| compound | system | method | remark | reaction threshold energy from thermochemistry at 0 K [eV] |
|---|---|---|---|---|
| gas-phase dissociative electron attachment e⁻ + AlH(iPr) → AlH⁻ + iPr | - | CCSD(T)//ωB97X-D3(BJ) | not checked against measurements | 1.29 |
| gas-phase dissociative electron attachment e⁻ + Si(vinyl)4 → Si(vinyl)3⁻ + C2H3 | - | r2SCAN-D4//ωB97X-D3(BJ) | not checked against measurements | 2.49 |
| the gas-phase dissociative ionization e⁻ + GeCl3(acac) → GeCl3 + acac⁺ (rearranged) + 2 e⁻ | acac: acetylacetonato | B2GP-PLYP-D3(BJ)//ωB97X-D3(BJ) | not checked against measurements | 11.47 |
| the gas-phase dissociative ionization e⁻ + InH3(PH3) → InH3 + PH3⁺ + 2 e⁻ | - | B2GP-PLYP-D3(BJ)//ωB97X-D3(BJ) | not checked against measurements | 10.13 |
| F⁺ fragment ion production via e⁻ + SnF4(PH3) → SnF3(PH3) + F⁺ + 2e⁻ in the gas phase | - | r2SCAN-D4//ωB97X-D3(BJ) | not checked against measurements | 22.16 |
| gas-phase dissociative ionization e⁻ + SnHMe2 → SnHMe⁺ (rearranged) + CH3 + 2 e⁻ | - | B2GP-PLYP-D3(BJ)//ωB97X-D3(BJ) | not checked against measurements | 8.74 |
| the gas-phase dissociative ionization e⁻ + BH2(NEtMe) → BH(NEtMe)⁺ + H + 2 e⁻ | - | B2GP-PLYP-D3(BJ)//ωB97X-D3(BJ) | not checked against measurements | 10.61 |
| the gas-phase dissociative electron attachment e⁻ + Ge(O)H2 → GeH2⁻ + O | - | ωB97M-V//ωB97X-D3(BJ) | not checked against measurements | 3.39 |
| dissociative attachment process e + MoF4(NH2) → F⁻ + MoF3(NH2) in the gas phase | - | ωB97M-V//ωB97X-D3(BJ) | not checked against measurements | 1.21 |
| the gas-phase dissociative ionization e⁻ + ZrCl(OEt) → ZrCl + OEt⁺ (rearranged) + 2 e⁻ | - | PBE0-D3(BJ)//ωB97X-D3(BJ) | not checked against measurements; a ground state's spin is unsure | 11.41 |
| gas-phase ion-pair formation e⁻ + SnMeF → SnF⁺ + CH3⁻ + e⁻ | - | PBE0-D3(BJ)//ωB97X-D3(BJ) | not checked against measurements | 9.72 |
| gas-phase dissociative ionization e⁻ + InEt3 → InEt2 + C2H5⁺ + 2 e⁻ | - | PBE0-D3(BJ)//ωB97X-D3(BJ) | not checked against measurements | 10.47 |
| AlI3-loss channel in gas-phase electron ionization of (AlI3)2 yielding AlI3⁺ and 2 electrons | - | r2SCAN-D4//ωB97X-D3(BJ) | not checked against measurements | 10.18 |
| the gas-phase dissociative ionization e⁻ + n-C6H14 → CH3CH2CH2CH2CH2⁺ (rearranged) + CH3 + 2 e⁻ | parent molecule: hexane | B2GP-PLYP-D3(BJ)//ωB97X-D3(BJ) | this method's mean absolute error is over its lab check's limit | 10.59 |
| the gas-phase dissociative electron attachment e⁻ + AsOBr2 → AsBr2⁻ + O | - | CCSD(T)//ωB97X-D3(BJ) | not checked against measurements; a ground state's spin is unsure | 1.42 |
| gas-phase reaction e + Pd(CO) → CO⁺ + Pd + 2e | - | CCSD(T)//ωB97X-D3(BJ) | not checked against measurements | 15.87 |
| the gas-phase dissociative ionization e⁻ + Ni(CO)2(CNMe) → Ni(CO)(CNMe)⁺ + CO + 2 e⁻ | CNMe: methyl isocyanide | r2SCAN-D4//ωB97X-D3(BJ) | not checked against measurements; the double hybrid and the other functionals disagree | 8.81 |
| dissociative attachment process e + GeFCl3 → Cl⁻ + GeFCl2 in the gas phase | - | CCSD(T)//ωB97X-D3(BJ) | not checked against measurements | 0.40 |
| gas-phase electron-impact dissociative ionization e + Si(CF3)Cl → SiCl⁺ + CF3 + 2e | - | r2SCAN-D4//ωB97X-D3(BJ) | not checked against measurements | 10.16 |
| the gas-phase dissociative electron attachment e⁻ + TaEtCl → TaCl⁻ + C2H5 | - | r2SCAN-D4//ωB97X-D3(BJ) | not checked against measurements; a ground state's spin is unsure | 2.07 |
| the gas-phase dissociative ionization e⁻ + PbOF → PbF⁺ + O + 2 e⁻ | - | ωB97M-V//ωB97X-D3(BJ) | not checked against measurements | 10.22 |
| gas-phase electron-impact dissociative ionization e + AlH(NH2) → Al(NH2)⁺ + H + 2e | - | ωB97M-V//ωB97X-D3(BJ) | not checked against measurements | 10.09 |
| gas-phase ion-pair dissociation e⁻ + SnFI → SnF⁺ + I⁻ + e⁻ | - | PBE0-D3(BJ)//ωB97X-D3(BJ) | not checked against measurements | 7.16 |
| O⁺ fragment ion production via e⁻ + AlOF → AlF + O⁺ + 2e⁻ in the gas phase | - | CCSD(T)//ωB97X-D3(BJ) | not checked against measurements | 17.65 |
| the gas-phase dissociative ionization e⁻ + AlMe(OMe) → AlMe⁺ + OCH3 + 2 e⁻ | - | PBE0-D3(BJ)//ωB97X-D3(BJ) | not checked against measurements | 10.96 |
| the gas-phase dissociative electron attachment e⁻ + IF7 → IF6⁻ + F | - | CCSD(T)//ωB97X-D3(BJ) | not checked against measurements | -3.27 |
| gas-phase electron-impact dissociative ionization e + SiHClBrI → SiHClBr⁺ + I + 2e | - | CCSD(T)//ωB97X-D3(BJ) | not checked against measurements | 10.76 |
| the gas-phase ion-pair formation e⁻ + InBr2I → InBr2⁺ + I⁻ + e⁻ | - | PBE0-D3(BJ)//ωB97X-D3(BJ) | not checked against measurements | 7.43 |
| gas-phase dissociative electron attachment e⁻ + AsH(NHMe)2 → AsH(NHMe)⁻ + NHMe | - | B2GP-PLYP-D3(BJ)//ωB97X-D3(BJ) | not checked against measurements | 1.79 |
| dissociative electron attachment to gas-phase SiFClI yielding SiFI⁻ + Cl | - | CCSD(T)//ωB97X-D3(BJ) | not checked against measurements | 1.64 |
| gas-phase dissociative ionization e⁻ + CHCl=CHCl → CHClCCl⁺ + H + 2 e⁻ | parent molecule: (Z)-1,2-dichloroethylene | r2SCAN-D4//ωB97X-D3(BJ) | - | 13.14 |
| gas-phase dissociative ionization e⁻ + SnEt3Cl → SnEt2Cl⁺ + C2H5 + 2 e⁻ | - | B2GP-PLYP-D3(BJ)//ωB97X-D3(BJ) | not checked against measurements | 9.43 |